Calculated properties

- Cu12OsO4(PO4)3 (Cm): r²SCANh net magnetization 0.00 Bohr magnetons per atom
- TaW7 (Im-3m): r²SCAN+rVV10 crystal density 19.04 g/cm3, E_compound − E_competing phases 1 meV/atom, cohesive energy 8.45 eV atom⁻¹, D(EF) 0.36 per eV per atom
- B-Nb2O5, ion: O, by: vacancy, directions: 3: r²SCAN (on a learned potential's structures, which DFT didn't relax again where its forces were small, with any size correction from that potential's own relaxations) Em (O vacancy, 3D) 1.57 eV
- Lu2CSe (P63/mmc): HSE06 hybrid DFT computed minimum direct energy gap 1.10 eV, computed energy gap including spin-orbit interaction 0.19 eV
- Ca3(PO4)2 (R-3m): HSE06 hybrid DFT computed minimum direct energy gap 7.55 eV
- Hg2Cd2ZnTe5 (I-4m2, no. 119), start: HSE06: G0W0@HSE06 with spin-orbit coupling computed band gap Eg 0.88 eV
- Zn3BeO4 (I-42m, no. 121): r²SCAN+rVV10, averaged at 300 K average hole effective mass 1.68 m_e
- RbBiCdTe3 (Cmcm, no. 63): r²SCAN+rVV10 crystal density 6.13 g/cm3, E_compound − E_competing phases -3 meV/atom, cohesive energy 2.70 eV atom⁻¹